crystal; symmetry; case; method; result; experiment
C1 Hf2 Sn1; No. 194; on the lattice of Nb2CSn; PBEsol; "phonon contribution to the basal-plane electrical resistivity at room temperature 9.814 μΩ cm; phonon-limited resistivity along the c axis at room temperature 16.02 μΩ cm; electron-phonon coupling parameter 0.356; mean free path of electrons at room temperature 13.14 nm"; -
PbFCl-type BaFI; -; -; PBEsol; "a-axis length 4.596 Å; cell length c 7.880 Å; density ρ 5.652 g/cc; mean distance to the closest neighbouring atom 2.957 Å"; "a = 4.654, c = 7.962 Å (PbFCl type, single crystal, X-ray diffraction); BaFI (P4/nmm): density = 5.45 g/cm³ (Eu-doped)"